Simulation summary

Q: What does r2SCAN+rVV10 give for a neutral missing palladium atom (v_Pd) (site 3 of 5) in MnPd14Ag (P4/mmm, No. 123) (relative to the pure elements, supercell of 32 atoms) (remark: doubtful: it includes the strain energy of another functional's geometry)?
A: The defect formation energy is 1.67 eV.

Q: What does DFT (PBEsol) give for neutral interstitial chlorine (Cl_i) in RbLiPbCl6 (P312, No. 149) (relative to the pure elements, supercell of 27 atoms)?
A: The defect formation energy is 0.53 eV.

Task: estimate the OFR2 result for a neutral missing iridium atom (v_Ir) (4-fold site) in ScIr6Si4 (P-6m2, No. 187) (relative to the pure elements, supercell of 33 atoms) (remark: doubtful: it includes the strain energy of another functional's geometry).
Answer: defect formation energy 1.52 eV

Q: What does hybrid DFT (HSE06) give for a neutral Ag vacancy in Pd2AgCuIn (R3m) (35-atom cell, from the pure elements) (remark: doubtful: it includes the strain energy of another functional's geometry)?
A: The defect formation energy is 1.33 eV.

Q: What does DFT (PBEsol) give for a neutral missing silver atom (v_Ag) (site 2 of 4) in Ag9Al2Sn (P4/mmm, No. 123) (relative to the pure elements, supercell of 24 atoms)?
A: The defect formation energy is 0.93 eV.

Q: What does r2SCAN+rVV10 give for a neutral missing nickel atom (v_Ni) in Co4PtNi4 (I4/mmm, No. 139) (relative to the pure elements, supercell of 27 atoms) (remark: doubtful: it includes the strain energy of another functional's geometry)?
A: The defect formation energy is 1.79 eV.

Task: estimate the hybrid DFT (HSE06) result for neutral antimony on the bismuth site (Sb_Bi) in K2Ca2SbBi (P4mm, No. 99) (relative to the pure elements, supercell of 24 atoms) (remark: doubtful: it includes the strain energy of another functional's geometry).
Answer: defect formation energy -0.29 eV

Task: estimate the PET-OMat-S (machine-learned potential) result for a neutral missing iridium atom (v_Ir) in IrAsTe (P2_1/c, No. 14) (relative to the pure elements, supercell of 24 atoms).
Answer: defect formation energy 2.74 eV